Computed values

YScAl2O6 (space group R3); DFT-PBE (remark: doubtful: it includes the strain energy of another functional's geometry); energy of mixing from ScAlO3 and YAlO3 in the R32 structure -13.74 meV/atom